## SrRu2GeAs (space group I4mm), +2% biaxial strain in the (001) plane
DFT (r2SCAN) results
length of lattice vector a: 4.338 angstrom
lattice constant c: 10.43 angstrom
density: 7.401 g/cm³
average nearest-neighbor distance ⟨d$_{NN}$⟩: 2.628 angstrom
shortest As nearest-neighbour distance: 2.438 angstrom
largest As–ligand distance in the first coordination shell: 2.438 angstrom

## Ga$_4$P$_2$AsSb (space group P3m1)
AM05 results
calculated electronic band gap: 0.0 eV

## Mg$_2$HgZn$_3$Te$_6$ (space group P3m1)
hybrid DFT (HSE06) results
calculated electronic band gap: 1.4 eV

## TiHfSSe$_3$ (space group P3m1), at 0.5 GPa
rVV10 results
volume: 23 Å3/atom

## Ba4CaS5 (space group I4/mmm)
DFT (PBEsol) results
lowest optical phonon frequency at Γ (imaginary shown as negative): 32.54 cm⁻¹
average high-frequency dielectric constant: 5.043
n$_{avg}$ (long-wavelength limit, mean over directions): 2.246
Δn (n$_e$ − n$_o$): 0.005

## La$_2$PtSi$_3$ (space group C2)
hybrid DFT (HSE06) results
calculated electronic band gap: 0.0 eV

## Cd$_5$In$_2$S$_8$ (space group I$\bar{4}$m2)
r2SCAN+D3(BJ)-ATM results
electron effective mass: 0.18 m_e

## LaCoAl$_5$ (space group P4/mmm)
N12-SX results
near-Fermi-level density of states (DOS, window half-width ≈ 0.2 eV): 0.210 states/eV per atom

## SnZrSe4 (space group I-4)
DFT (PBEsol) results
volume: 30 Å3/atom

## In$_3$Te$_4$ (space group R$\bar{3}$m), -0.5% biaxial strain in the (0001) plane
HSE06+D3(BJ) results
near-Fermi-level density of states (DOS, window half-width ≈ 0.2 eV): 0.175 states/eV per atom
E$_{strain}$: 0.449 meV atom⁻¹
average in-plane stress (tensile positive): -0.492 GPa

## Sr2BiTaO6 (space group R-3)
DFT (PBEsol) results
volume: 15 Å3/atom

## Sn$_3$NO$_4$F$_3$ (space group R3), at 10 GPa
DFT-LDA results
calculated electronic band gap: 0.5 eV

## RbTaSCl$_4$ (space group C2), +2% biaxial strain in the (010) plane
DFT (r2SCAN) results
volume: 30 Å3/atom

## Cd$_2$Hg$_3$Zn$_3$Se$_8$ (space group P3m1)
PET-MAD-S 1.6 (machine-learned potential) results
G$_H$: 17.95 GPa
Young's modulus (Voigt–Reuss–Hill average): 48.20 GPa
elastic stiffness c11: 72.28 GPa
elastic stiffness c12: 38.99 GPa
elastic stiffness c13: 35.28 GPa
elastic stiffness c33: 97.75 GPa

## ordered Ga$_{0.75}$Al$_{0.25}$P (space group P$\bar{4}$m2)
hybrid DFT (HSE06) results
calculated electronic band gap: 2.3 eV

## Cs$_2$CaZn$_2$Se$_3$S (space group Cm)
rev-vdW-DF2 results
remark: doubtful: it includes the strain energy of another functional's geometry
formation energy from the elements: -1.2 eV/atom

## Ti2GaS (space group R3m)
DFT (PBEsol) results
remark: without LO-TO splitting
ω$_{max}$(Γ): 423 cm⁻¹

## ScNi2Ga2 (space group I4/mmm)
DFT (PBEsol) results
formation energy from the elements: -0.5 eV/atom

## LiHg$_2$AlSe$_4$ (space group I$\bar{4}$)
PET-MAD-S 1.6+D3(BJ) (machine-learned potential) results
formation energy from the elements: -0.8 eV/atom

## Lu$_2$CrAuC (space group P4/mmm), at 4 GPa
SevenNet-0 (machine-learned potential) results
volume: 17 Å3/atom

## Mg2TiO4 (space group Imma)
B3PW91 results
calculated electronic band gap: 5.5 eV

## WRu$_2$Ni (space group P4/mmm)
DFT (r2SCAN) results
near-Fermi-level density of states (DOS, window half-width ≈ 0.4 eV): 0.641 states/eV per atom

## VTi$_2$SiC$_4$ (space group P3m1), -1.5% uniaxial strain along [11-20]
hybrid DFT (HSE06) results
volume: 12 Å3/atom

## Cd$_2$MgZn$_3$O$_6$ (space group P1)
r2SCAN+D3(BJ) results
formation energy from the elements: -1.7 eV/atom